First-principles data

zinc(II) oxide, Sn_Zn–V_Zn, charge +2, spin 1, about Cs symmetry, nucleus: Zn with 4 O at 1.94 to 2.01 Å, 2.01 Å from the atom with the most spin, mean of 2 alike by r2SCAN on HSE06 geometries → ⁶⁷Zn electric quadrupole coupling e²qQ/h 15.0 MHz, net spin within the atom's Voronoi cell 0.015 electrons
IGZO (space group P2/m, No. 10), Li_Zn–N_O, Ga and Zn ordered in rows, charge +3, spin 1/2, on the O site with 2 Ga and 2 Zn at a mean 1.99 Å, about C1 symmetry, nucleus: Zn with 4 O at 1.93 to 2.16 Å, 3.01 Å from the atom with the most spin by PBEsol on HSE06 geometries → ⁶⁷Zn electric quadrupole coupling e²qQ/h 49.0 MHz, net spin within the atom's Voronoi cell 0.004 electrons
diamond cubic Si (space group Fd-3m), interstitial Zn, charge +1, spin 1/2, about Td symmetry, nucleus: Zn with 10 Si at 2.47 to 2.77 Å, part of the defect and with the most spin by DD-PBE0 on HSE06 geometries (remark: probably depends on the cell's size) → ⁶⁷Zn electric quadrupole coupling e²qQ/h 0.00 MHz, net spin within the atom's Voronoi cell 0.178 electrons